{"compound": "HfCl4", "space_group": "P2/c", "method": "PBE+D3(BJ)", "remark": "doubtful", "hole mass (harmonic mean over directions) [m_e]": 1.753}
{"compound": "ZnCd2SeTe2", "space_group": "P3m1", "system": "(0001)-plane biaxial strain: +1.5%, cell clamped out of plane", "method": "PBEsol", "hole mass (harmonic mean over directions) [m_e]": 0.134, "energy relative to the unstrained cell [meV/atom]": 3.887, "mean in-plane stress, positive in tension [GPa]": 1.519}
{"compound": "ordered MgS0.25Se0.5Te0.25", "space_group": "Pm", "method": "PBEsol", "remark": "doubtful", "hole mass (harmonic mean over directions) [m_e]": 0.534}
{"compound": "WZrLi2O6", "space_group": "P4/m", "method": "WC", "remark": "doubtful", "hole mass (harmonic mean over directions) [m_e]": 0.550}
{"compound": "Al2YLuO6", "space_group": "Imm2", "method": "LDA", "hole mass (harmonic mean over directions) [m_e]": 1.025}
{"compound": "GeS", "system": "freestanding sheet, ε_yy = +1.6%, other strain components zero, y in-plane and ⊥ shortest lattice vector", "method": "PBEsol", "hole mass (harmonic mean over directions) [m_e]": 0.214, "energy relative to the unstrained cell [meV/atom]": 0.528, "uniaxial stress, positive in tension [N/m]": 0.404}
{"compound": "Cd2HgS2Se", "space_group": "Imm2", "method": "PBEsol", "remark": "doubtful: the gap is so narrow that the bands may be inverted", "hole mass (harmonic mean over directions) [m_e]": 0.080}
{"compound": "TlScCs2Cl6", "space_group": "Fm-3m", "method": "LDA", "hole mass (harmonic mean over directions) [m_e]": 0.589}
{"compound": "Ga3Fe", "space_group": "P42/mnm", "system": "(001) in-plane biaxial strain of +2.4%", "method": "LDA", "hole mass (harmonic mean over directions) [m_e]": 0.781}
{"compound": "TaScO4", "space_group": "P-4m2", "method": "LDA", "hole mass (harmonic mean over directions) [m_e]": 1.148}
{"compound": "AgKCl2", "space_group": "P-3m1", "method": "r²SCAN", "hole mass (harmonic mean over directions) [m_e]": 1.617}
{"compound": "wurtzite GaP", "space_group": "P63mc", "method": "PBE", "hole mass (harmonic mean over directions) [m_e]": 0.232, "experiment": "GaP (zincblende, F-43m): hole mass 0.5 m_e (300 K)"}
{"compound": "ordered Sn0.1Si0.4Ge0.5", "space_group": "I-4", "system": "+1% [100] uniaxial strain", "method": "r²SCAN", "hole mass (harmonic mean over directions) [m_e]": 0.144, "energy relative to the unstrained cell [meV/atom]": 0.776, "uniaxial stress, positive in tension [GPa]": 1.186}
{"compound": "Nb2YLaO8", "space_group": "C2", "system": "(010) in-plane biaxial strain of +4.5%", "method": "PBEsol", "hole mass (harmonic mean over directions) [m_e]": 1.720, "energy relative to the unstrained cell [meV/atom]": 41.36, "mean in-plane stress, positive in tension [GPa]": 10.54}
{"compound": "ordered Ga0.8Al0.2P0.2As0.8", "space_group": "I-4m2", "method": "PBE+D3", "hole mass (harmonic mean over directions) [m_e]": 0.129}
{"compound": "Zn5MgO6", "space_group": "C222", "system": "-3% [001] uniaxial strain", "method": "PBEsol", "hole mass (harmonic mean over directions) [m_e]": 0.504, "energy relative to the unstrained cell [meV/atom]": 1.787, "uniaxial stress, positive in tension [GPa]": -1.419}
{"compound": "Sn4Hf3GeN8", "space_group": "Pm", "system": "+0.5% biaxial strain in the (100) plane", "method": "PBE", "hole mass (harmonic mean over directions) [m_e]": 0.610}
{"compound": "ordered Mg0.5Cd0.5WO4", "space_group": "P2", "system": "uniaxially strained by +3.6% along [001], zero transverse strain", "method": "r²SCAN", "remark": "doubtful", "hole mass (harmonic mean over directions) [m_e]": 1.981}
{"compound": "ordered WS1.25Se0.75", "space_group": "P3m1", "system": "(0001)-plane biaxial strain: -3%, cell clamped out of plane", "method": "AM05", "hole mass (harmonic mean over directions) [m_e]": 1.081}
{"compound": "LuCsC2O6", "space_group": "C2/c", "method": "PBE+D3(BJ)", "remark": "doubtful", "hole mass (harmonic mean over directions) [m_e]": 2.978}
{"compound": "YAuK2Cl6", "space_group": "Fm-3m", "system": "same cell size and shape as K2AuSbCl6", "method": "PBE", "hole mass (harmonic mean over directions) [m_e]": 0.858}
{"compound": "SnGeSiS6", "space_group": "P2", "method": "PBEsol", "hole mass (harmonic mean over directions) [m_e]": 1.250}
{"compound": "rock-salt LiBr", "space_group": "Fm-3m", "method": "TPSS", "remark": "doubtful", "hole mass (harmonic mean over directions) [m_e]": 0.865}
{"compound": "GaB3N4", "space_group": "Imm2", "system": "under 3 GPa", "method": "GFN1-xTB (tight binding)", "remark": "doubtful", "hole mass (harmonic mean over directions) [m_e]": 1.577}